Formula & Symmetry & Case & Functional & Remark & Result \\
\hline
hexagonal La₂O₃ & - & vacant O site complexed with Ge on the La site, charge 0, spin 1/2, on the O site with 4 La at a mean 2.39 Å, about Cs symmetry, nucleus: O with 5 La at 2.40 to 2.85 Å, 3.19 Å from the atom with the most spin & PBEsol on HSE06 geometries & this charge is never the stable one & isotropic part of the ¹⁷O hyperfine tensor -11.7 MHz; anisotropic ¹⁷O hyperfine coupling constant b (A∥ = a + 2b) -3.17 MHz; ¹⁷O quadrupolar coupling constant C_Q 1.18 MHz; ∫(ρ↑ − ρ↓) dV over the atom's Voronoi cell 0.034 electrons \\
TiN & Fm3̄m & crystal surface cut parallel to the (7 11 9) plane, unreconstructed vicinal of Ti-terminated (111), edge termination second lowest in energy in PBEsol at midpoint chemical potentials, minimum coordination 2 (on Ti), no excess or deficit relative to crystal and terraces & r2SCAN+rVV10 on rescaled PBEsol geometries & not checked against measurements; run without spin, though a magnetic state lies lower & surface energy γ (chemical potentials midway between the pure elements' limits) 4.41 J/m2 \\
quartz-type GeO₂ & - & N on the O site complexed with Al on the Ge site, charge +1, spin 1/2, about C1 symmetry, nucleus: Al with 3 O at 1.68 to 1.89 Å and 1 N at 1.94 Å, part of the defect, 1.94 Å from the atom with the most spin & HSE & the isotropic part lacks core polarization & ²⁷Al isotropic hyperfine coupling constant -19.6 MHz; axial part b of the aluminum-27 hyperfine interaction (A∥ = A_iso + 2b) 1.67 MHz \\
6-atom rhenium cluster on the (0001) surface of cobalt & - & no reaction with the surface & RPBE & the same calculation in r2SCAN+rVV10 missed its lab check; a larger cell may hold a lower, longer shape & energy difference between heaped or upright and flat-lying structures (former minus latter) 0.36 eV \\